Calculated properties

Ag$_{2}$UO$_{4}$ (Cmmm) was studied in GGA-PBEsol (remark: doubtful), where its m$_{h}$* (harmonic average over directions) equals 1.335 m_e.
ordered Zn$_{0.4}$Cd$_{0.6}$S$_{0.6}$Se$_{0.4}$ (R3m) was studied in r²SCAN, where its m$_{h}$* (harmonic average over directions) equals 0.386 m_e.
Cs$_{5}$CuAs$_{2}$ (R$\bar{3}$m) was studied in r²SCAN, where its m$_{h}$* (harmonic average over directions) equals 0.876 m_e.
Within GGA-PBEsol, ScGaInYN$_{4}$ (Pm) is found to have a m$_{h}$* (harmonic average over directions) of 0.886 m_e, a VRH shear modulus G of 44.16 GPa, a Young's modulus E in the Hill approximation of 119.6 GPa, a Hill-averaged Poisson ratio of 0.355 and a longitudinal sound velocity v$_{l}$ (polycrystalline) of 6.067 km/s.
In$_{2}$CS (I$\bar{4}$2d) was studied in TASK, where its m$_{h}$* (harmonic average over directions) equals 0.273 m_e.
Within GGA-PBEsol, Al4AsP3S8Se8 (C2) (remark: doubtful) is found to have a m$_{h}$* (harmonic average over directions) of 0.784 m_e.
Sn$_{2}$Ta$_{2}$O$_{7}$ (C2/m) was studied in r²SCAN, where its m$_{h}$* (harmonic average over directions) equals 0.889 m_e.
ordered Cd$_{0.5}$Hg$_{0.25}$Zn$_{0.25}$S (Cm) was studied in DFT-LDA, where its m$_{h}$* (harmonic average over directions) equals 0.212 m_e.
ZnLuAlTe$_{4}$ (I$\bar{4}$) was studied in r²SCAN, where its m$_{h}$* (harmonic average over directions) equals 1.611 m_e.
Within r²SCAN, Pb$_{4}$Zr$_{3}$O$_{10}$ (I4/mmm) is found to have a m$_{h}$* (harmonic average over directions) of 0.634 m_e.
Within GLLB-SC, AsSe$_{2}$ (C2) is found to have a m$_{h}$* (harmonic average over directions) of 0.580 m_e.
Within r²SCAN+D3(BJ), AsFBr₂ (No. 8) (cell parameters taken from AsFCl₂) (remark: doubtful: it relaxed to a cell whose proportions differ from the given one's by over 8%) is found to have a m$_{h}$* (harmonic average over directions) of 1.244 m_e.